compound; case; theory; remark; log10 of the Mo(110)/Si3N4 uptake rate ratio at 250 °C
bare Mo(110) versus amorphous Si3N4 with 4.3 NH2 and 4.3 NH per nm²; "initial uptake of MoCl5 after the inhibitor pyridine (100 Pa; a full layer wherever it stays), precursor at 10 Pa"; transition-state theory on optB88-vdW//r2SCAN+rVV10 (no better than guessing on published processes); "r2SCAN+rVV10 missed its lab check on sticking probabilities; first steps on ideal surfaces, not a film's selectivity; one patch of a glass that a learned potential made; the slab has a lower form; this approach missed its lab check on selectivity; uptake on Mo(110) may be too high; uptake on Si3N4 may be too high"; 0.0